Computed values

[r2SCAN meta-GGA] diamond cubic silicon, In_Si–Bi_Si pair, energetically preferred configuration in each charge state: Ω_rel at q = 0 = 26.2 Å³, formation energy sensitivity to equibiaxial tensile strain in the (001) plane for the defect with charge 0, ∂E_form/∂ε = -201 meV/%, rate of change of the formation energy with uniaxial-stress tensile strain along [110], q = 0, lowest value over orientations = -100 meV/%, strain derivative of the defect formation energy for uniaxial stress along [110] (tensile strain positive), charge state 0, maximum over defect orientations = -88 meV/%
[HSE06 hybrid DFT] sphalerite zinc selenide, P_Se center, energetically preferred configuration in each charge state (remark: not checked against measurements): Ω_rel at q = 0 = -3.5 Å³, formation energy sensitivity to equibiaxial tensile strain in the (001) plane for the defect with charge 0, ∂E_form/∂ε = 12 meV/%, rate of change of the formation energy with uniaxial-stress tensile strain along [110], q = 0, lowest value over orientations = -7 meV/%, strain derivative of the defect formation energy for uniaxial stress along [110] (tensile strain positive), charge state 0, maximum over defect orientations = 19 meV/%
[HSE06 hybrid DFT] rutile GeO2 in P42/mnm, Ta on Ge's site next to a vacancy of Ge, in the lowest form on its migration path (remark: not checked against measurements): relaxation volume in charge state -3 with the Fermi level at the valence band maximum = 15.3 Å³, relaxation volume (charge state -3, electron reservoir at the CBM) = -10.0 Å³
[DD-r2SCAN] monoclinic zirconia in P2_1/c, no. 14, Mo_Zr center, energetically preferred configuration in each charge state (remark: not checked against measurements): Ω_rel at q = 0 = -3.4 Å³
[DD-r2SCAN] ZB gallium arsenide, Si_Ga–N_As pair, energetically preferred configuration in each charge state: relaxation volume in charge state -1 with the Fermi level at the valence band maximum = -24.1 Å³, relaxation volume (charge state -1, electron reservoir at the CBM) = -42.3 Å³, lowest (most negative or least positive) strain derivative of the formation energy among defect orientations, (001) biaxial tension, charge state -1, Fermi level at the valence band maximum = 101 meV/%, biaxial strain coefficient of the defect formation energy ((001) plane, tensile positive), highest value over all orientations, charge state -1, Fermi energy at the valence-band edge = 185 meV/%, dE_f/dε for uniaxial stress ∥ [110] (ε > 0 in tension, q = -1, E_F = E_VBM, min. over orientations) = -29 meV/%, maximum strain derivative of the defect formation energy over orientations, uniaxial tension along [110], charge state -1, Fermi level at the VBM = 128 meV/%
[r2SCAN meta-GGA] 3C-gallium phosphide, Va_P–Mg_Ga pair, energetically preferred configuration in each charge state (remark: not checked against measurements): relaxation volume in charge state -2 with the Fermi level at the valence band maximum = -14.7 Å³, relaxation volume (charge state -2, electron reservoir at the CBM) = -8.6 Å³, lowest (most negative or least positive) strain derivative of the formation energy among defect orientations, (001) biaxial tension, charge state -2, Fermi level at the valence band maximum = 22 meV/%, biaxial strain coefficient of the defect formation energy ((001) plane, tensile positive), highest value over all orientations, charge state -2, Fermi energy at the valence-band edge = 234 meV/%, dE_f/dε for uniaxial stress ∥ [110] (ε > 0 in tension, q = -2, E_F = E_VBM, min. over orientations) = -24 meV/%, maximum strain derivative of the defect formation energy over orientations, uniaxial tension along [110], charge state -2, Fermi level at the VBM = 141 meV/%
[DD-r2SCAN] HfO2 in Pca21, Al on Hf's site next to Y on Hf's site, in its lowest form at each charge (remark: not checked against measurements): relaxation volume in charge state -2 with the Fermi level at the valence band maximum = 5.0 Å³, relaxation volume (charge state -2, electron reservoir at the CBM) = 1.3 Å³, dΔE_f/dε for (001) in-plane biaxial strain (positive in tension), q = -2, ε_F = 0 at the VBM = -54 meV/%, dE^f/dε under [100] uniaxial tension, charge state -2, E_F = E_V = 10 meV/%
[r2SCAN meta-GGA] palladium in Fm-3m, no. 225, P_i center, most favorable position, P 6-fold coordinated by Pd (remark: run without spin, though r2SCAN would give the crystal moments; rough, from a coarse k-mesh): Ω_rel = 19.5 Å³
[DD-r2SCAN] cubic zinc sulfide, Va_Zn–Va_S pair, energetically preferred configuration in each charge state (remark: not checked against measurements): Ω_rel at q = 0 = 3.9 Å³, formation energy sensitivity to equibiaxial tensile strain in the (001) plane for the defect with charge 0, ∂E_form/∂ε = -16 meV/%, rate of change of the formation energy with uniaxial-stress tensile strain along [110], q = 0, lowest value over orientations = -16 meV/%, strain derivative of the defect formation energy for uniaxial stress along [110] (tensile strain positive), charge state 0, maximum over defect orientations = 0 meV/%
[DD-r2SCAN] α-gallium nitride, Ge_Ga–Fe_Ga pair, energetically preferred configuration in each charge state (remark: not checked against measurements): Ω_rel at q = 0 = 1.7 Å³, formation energy sensitivity to equibiaxial tensile strain in the (001) plane for the defect with charge 0, ∂E_form/∂ε = -43 meV/%, rate of change of the formation energy with uniaxial-stress tensile strain along [100], q = 0, lowest value over orientations = -25 meV/%, strain derivative of the defect formation energy for uniaxial stress along [100] (tensile strain positive), charge state 0, maximum over defect orientations = -3 meV/%
[HSE06 hybrid DFT] diamond (carbon), Sn_C–Mg_C pair, energetically preferred configuration in each charge state: relaxation volume in charge state -1 with the Fermi level at the valence band maximum = 23.8 Å³, relaxation volume (charge state -1, electron reservoir at the CBM) = 23.0 Å³, lowest (most negative or least positive) strain derivative of the formation energy among defect orientations, (001) biaxial tension, charge state -1, Fermi level at the valence band maximum = -1308 meV/%, biaxial strain coefficient of the defect formation energy ((001) plane, tensile positive), highest value over all orientations, charge state -1, Fermi energy at the valence-band edge = -1185 meV/%, dE_f/dε for uniaxial stress ∥ [110] (ε > 0 in tension, q = -1, E_F = E_VBM, min. over orientations) = -952 meV/%, maximum strain derivative of the defect formation energy over orientations, uniaxial tension along [110], charge state -1, Fermi level at the VBM = -343 meV/%
[DFT (PBEsol)] body-centered cubic niobium, W_Nb center (remark: a doubtful electronic state; this method missed its lab check): Ω_rel = -2.2 Å³
[DD-r2SCAN] 4H-silicon carbide, Sc_Si–As_Si pair, energetically preferred configuration in each charge state (remark: not checked against measurements): Ω_rel at q = 0 = 11.6 Å³, formation energy sensitivity to equibiaxial tensile strain in the (001) plane for the defect with charge 0, ∂E_form/∂ε = -364 meV/%, ∂E_form/∂ε for [100] uniaxial loading with free lateral relaxation, tensile strain positive, charge 0 = -145 meV/%
[DD-r2SCAN] rhombohedral lanthanum aluminate, Va_O–Si_Al pair, energetically preferred configuration in each charge state (remark: rough, as the host's stress is far from linear; the pair may not be bound; not checked against measurements): relaxation volume in charge state +3 with the Fermi level at the valence band maximum = -1.3 Å³, relaxation volume (charge state +3, electron reservoir at the CBM) = -5.3 Å³, dΔE_f/dε for (001) in-plane biaxial strain (positive in tension), q = +3, ε_F = 0 at the VBM = 57 meV/%, dE_f/dε for uniaxial stress ∥ [100] (ε > 0 in tension, q = +3, E_F = E_VBM, min. over orientations) = -5 meV/%, maximum strain derivative of the defect formation energy over orientations, uniaxial tension along [100], charge state +3, Fermi level at the VBM = 23 meV/%
[HSEsol] wurtzite zinc oxide in P6_3mc, no. 186, Ga_Zn–Cu_Zn pair, energetically preferred configuration in each charge state (remark: not checked against measurements): Ω_rel at q = 0 = 0.8 Å³, formation energy sensitivity to equibiaxial tensile strain in the (001) plane for the defect with charge 0, ∂E_form/∂ε = 2 meV/%, rate of change of the formation energy with uniaxial-stress tensile strain along [100], q = 0, lowest value over orientations = -4 meV/%, strain derivative of the defect formation energy for uniaxial stress along [100] (tensile strain positive), charge state 0, maximum over defect orientations = 4 meV/%
[r2SCAN meta-GGA] cubic yttrium oxide, F_O–Al_Y pair, energetically preferred configuration in each charge state (remark: not checked against measurements): relaxation volume in charge state +1 with the Fermi level at the valence band maximum = -13.0 Å³, relaxation volume (charge state +1, electron reservoir at the CBM) = -8.7 Å³, lowest (most negative or least positive) strain derivative of the formation energy among defect orientations, (001) biaxial tension, charge state +1, Fermi level at the valence band maximum = 101 meV/%, biaxial strain coefficient of the defect formation energy ((001) plane, tensile positive), highest value over all orientations, charge state +1, Fermi energy at the valence-band edge = 131 meV/%, dE_f/dε for uniaxial stress ∥ [110] (ε > 0 in tension, q = +1, E_F = E_VBM, min. over orientations) = 19 meV/%, maximum strain derivative of the defect formation energy over orientations, uniaxial tension along [110], charge state +1, Fermi level at the VBM = 62 meV/%
[DFT (PBEsol)] zinc blende aluminum arsenide in F-43m, no. 216, Zn_i center, in the energetically most favorable arrangement on its migration route (remark: a rival form or path lies close; not checked against measurements): Ω_rel at q = 0 = 11.4 Å³
[HSE06 hybrid DFT] cubic BAs in F-43m, interstitial Ca, in the lowest form on its migration path (remark: not checked against measurements): relaxation volume in charge state +2 with the Fermi level at the valence band maximum = 28.6 Å³, relaxation volume (charge state +2, electron reservoir at the CBM) = 26.5 Å³
[r2SCAN meta-GGA] wurtzite beryllium oxide in P6_3mc, no. 186, Va_Be–Li_Be pair, energetically preferred configuration in each charge state (remark: not checked against measurements): Ω_rel at q = 0 = 6.7 Å³, formation energy sensitivity to equibiaxial tensile strain in the (001) plane for the defect with charge 0, ∂E_form/∂ε = -167 meV/%, rate of change of the formation energy with uniaxial-stress tensile strain along [100], q = 0, lowest value over orientations = -64 meV/%, strain derivative of the defect formation energy for uniaxial stress along [100] (tensile strain positive), charge state 0, maximum over defect orientations = -61 meV/%
[DFT (PBEsol)] zircon-type ZrSiO4, Cu_i center, in the energetically most favorable arrangement on its migration route (remark: not checked against measurements): relaxation volume in charge state +2 with the Fermi level at the valence band maximum = 7.8 Å³, relaxation volume (charge state +2, electron reservoir at the CBM) = 16.1 Å³
[r2SCAN meta-GGA] zinc telluride in F-43m, no. 216, Ni_Zn center, energetically preferred configuration in each charge state (remark: not checked against measurements): Ω_rel at q = 0 = -5.9 Å³, formation energy sensitivity to equibiaxial tensile strain in the (001) plane for the defect with charge 0, ∂E_form/∂ε = 17 meV/%, rate of change of the formation energy with uniaxial-stress tensile strain along [110], q = 0, lowest value over orientations = -2 meV/%, strain derivative of the defect formation energy for uniaxial stress along [110] (tensile strain positive), charge state 0, maximum over defect orientations = 19 meV/%
[HSE06 hybrid DFT] diamond-cubic germanium, Pt_Ge center, energetically preferred configuration in each charge state (remark: the spin is unsure): Ω_rel at q = 0 = -1.9 Å³, lower bound over defect orientations of the formation energy change per unit tensile biaxial strain in the (001) plane, defect charge 0 = -57 meV/%, maximum dE_f/dε over defect orientations for biaxial tensile strain in the (001) plane, charge state 0 = 149 meV/%, rate of change of the formation energy with uniaxial-stress tensile strain along [110], q = 0, lowest value over orientations = -28 meV/%, strain derivative of the defect formation energy for uniaxial stress along [110] (tensile strain positive), charge state 0, maximum over defect orientations = 73 meV/%
[r2SCAN meta-GGA] zinc blende Si0.5Ge0.5 in F-43m, no. 216, Nb_Si center, ordered alloy, ground-state structure in each charge state (remark: not checked against measurements): relaxation volume in charge state -1 with the Fermi level at the valence band maximum = 11.2 Å³, relaxation volume (charge state -1, electron reservoir at the CBM) = 14.0 Å³, dΔE_f/dε for (001) in-plane biaxial strain (positive in tension), q = -1, ε_F = 0 at the VBM = -77 meV/%, dE^f/dε under [110] uniaxial tension, charge state -1, E_F = E_V = -37 meV/%
[r2SCAN meta-GGA] β-gallium oxide in C2/m, no. 12, O_i–In_Ga pair, energetically preferred configuration in each charge state (remark: the pair may not be bound; not checked against measurements): Ω_rel at q = 0 = 15.6 Å³, formation energy sensitivity to equibiaxial tensile strain in the (001) plane for the defect with charge 0, ∂E_form/∂ε = -216 meV/%, ∂E_form/∂ε for [100] uniaxial loading with free lateral relaxation, tensile strain positive, charge 0 = -17 meV/%
[r2SCAN meta-GGA] α-alumina in R-3c, no. 167, La_Al–C_O pair, energetically preferred configuration in each charge state (remark: not checked against measurements): relaxation volume in charge state -1 with the Fermi level at the valence band maximum = 25.0 Å³, relaxation volume (charge state -1, electron reservoir at the CBM) = 17.0 Å³
[r2SCAN meta-GGA] theta-tantalum nitride, Va_Ta–Ag_Ta pair, in the energetically most favorable arrangement on its migration route (remark: not checked against measurements): Ω_rel = -1.2 Å³
[HSE06 hybrid DFT] beta-silicon nitride, Ti_Si–P_Si pair, energetically preferred configuration in each charge state (remark: not checked against measurements): Ω_rel at q = 0 = 5.9 Å³
[DFT (PBEsol)] rock salt tantalum carbide, P_Ta center (remark: not checked against measurements): Ω_rel = -3.2 Å³, strain derivative of the formation energy under tensile biaxial strain in the (001) plane = 116 meV/%, strain derivative of the defect formation energy under uniaxial tension along [100] = 50 meV/%
[r2SCAN meta-GGA] pentatitanium trisilicide in P6_3/mcm, no. 193, F bound to the Ti vacancy, lowest-energy Ti site, F coordinated by 5 Ti (remark: rough, from a coarse k-mesh): Ω_rel = 0.2 Å³
[HSE06 hybrid DFT] zinc blende indium phosphide in F-43m, no. 216, Si_In–P_In pair, energetically preferred configuration in each charge state (remark: the pair may not be bound): relaxation volume in charge state +3 with the Fermi level at the valence band maximum = -25.1 Å³, relaxation volume (charge state +3, electron reservoir at the CBM) = 17.5 Å³, lowest (most negative or least positive) strain derivative of the formation energy among defect orientations, (001) biaxial tension, charge state +3, Fermi level at the valence band maximum = 91 meV/%, biaxial strain coefficient of the defect formation energy ((001) plane, tensile positive), highest value over all orientations, charge state +3, Fermi energy at the valence-band edge = 120 meV/%, dE_f/dε for uniaxial stress ∥ [110] (ε > 0 in tension, q = +3, E_F = E_VBM, min. over orientations) = 45 meV/%, maximum strain derivative of the defect formation energy over orientations, uniaxial tension along [110], charge state +3, Fermi level at the VBM = 64 meV/%
[HSE06 hybrid DFT] calcium fluoride in Fm-3m, no. 225, Y_Ca–Na_Ca pair, energetically preferred configuration in each charge state (remark: not checked against measurements): Ω_rel at q = 0 = 0.7 Å³, lower bound over defect orientations of the formation energy change per unit tensile biaxial strain in the (001) plane, defect charge 0 = -8 meV/%, maximum dE_f/dε over defect orientations for biaxial tensile strain in the (001) plane, charge state 0 = -4 meV/%, rate of change of the formation energy with uniaxial-stress tensile strain along [110], q = 0, lowest value over orientations = -5 meV/%, strain derivative of the defect formation energy for uniaxial stress along [110] (tensile strain positive), charge state 0, maximum over defect orientations = 1 meV/%
[r2SCAN meta-GGA] Si2N2O in Cmc21, C on N's site next to C on N's site, in its lowest form at each charge (remark: not checked against measurements): relaxation volume in charge state -1 with the Fermi level at the valence band maximum = 12.6 Å³, relaxation volume (charge state -1, electron reservoir at the CBM) = 2.0 Å³